* Al6As4BiSb (space group C222): LAK (remark: doubtful: it includes the strain energy of another functional's geometry) energy of mixing from Al3As2Bi and Al3As2Sb in the I-4m2 structure 0.804 meV/atom